Gd2N7P3 [P-421m]; DFT-r2SCAN; P–N nearest-neighbor distance: 1.57 angstrom; Gd–N nearest-neighbor distance: 2.37 angstrom
BaF8Y2 [I-42m]; DFT-r2SCAN; Y–F nearest-neighbor distance: 2.09 angstrom; Ba–F nearest-neighbor distance: 2.51 angstrom
IrNTi2 [R-3m]; DFT-r2SCAN; Ti–N nearest-neighbor distance: 2.07 angstrom; Ti–Ir nearest-neighbor distance: 2.72 angstrom
Sr2YMn2AlO7 [Ima2]; r2SCAN+U; Al–O nearest-neighbor distance: 1.74 angstrom; Mn–O nearest-neighbor distance: 2.06 angstrom; Y–O nearest-neighbor distance: 2.23 angstrom; Sr–O nearest-neighbor distance: 2.46 angstrom
AgF6LiPd [P-31c]; DFT-r2SCAN; Pd–F nearest-neighbor distance: 1.94 angstrom; Li–F nearest-neighbor distance: 2.03 angstrom; Ag–F nearest-neighbor distance: 2.35 angstrom
Bi2MgO5 [Pbca]; DFT-r2SCAN; Mg–O nearest-neighbor distance: 1.99 angstrom; Bi–O nearest-neighbor distance: 2.05 angstrom
Br8Li2Sn3 [C2/m]; r2SCAN+rVV10; Li–Br nearest-neighbor distance: 2.51 angstrom; Sn–Br nearest-neighbor distance: 2.89 angstrom
Ru4Ta3V [Pmmm]; DFT-r2SCAN; Ta–Ru nearest-neighbor distance: 2.62 angstrom; V–Ru nearest-neighbor distance: 2.71 angstrom
BaCu [Pnma]; DFT-r2SCAN; shortest Cu–Cu bond length: 2.43 angstrom; Ba–Cu nearest-neighbor distance: 3.24 angstrom
Tl4La3InS8 [R-3m]; r2SCAN+rVV10; In–S nearest-neighbor distance: 2.73 angstrom; La–S nearest-neighbor distance: 2.86 angstrom; Tl–S nearest-neighbor distance: 3.20 angstrom
Cl8CsCu2Tc [C2/m]; r2SCAN+rVV10; Cu–Cl nearest-neighbor distance: 2.15 angstrom; Tc–Cl nearest-neighbor distance: 2.37 angstrom; Cs–Cl nearest-neighbor distance: 3.46 angstrom
Na3Co5O10 [Cm]; r2SCAN+U; Co–O nearest-neighbor distance: 1.88 angstrom; Na–O nearest-neighbor distance: 2.33 angstrom
Ba8Pd3Pt2 [C2/m]; DFT-r2SCAN; Ba–Pt nearest-neighbor distance: 3.10 angstrom; Ba–Pd nearest-neighbor distance: 3.13 angstrom
Ge2Mg6Si [P-62m]; DFT-r2SCAN; Mg–Ge nearest-neighbor distance: 2.67 angstrom; Mg–Si nearest-neighbor distance: 2.73 angstrom
Cl6Cs2Cu2K [C2/m]; r2SCAN+rVV10; Cu–Cl nearest-neighbor distance: 2.18 angstrom; K–Cl nearest-neighbor distance: 3.02 angstrom; Cs–Cl nearest-neighbor distance: 3.45 angstrom
Cu2CoSe4 [Imma]; DFT-r2SCAN; Cu–Se nearest-neighbor distance: 2.35 angstrom; Co–Se nearest-neighbor distance: 2.37 angstrom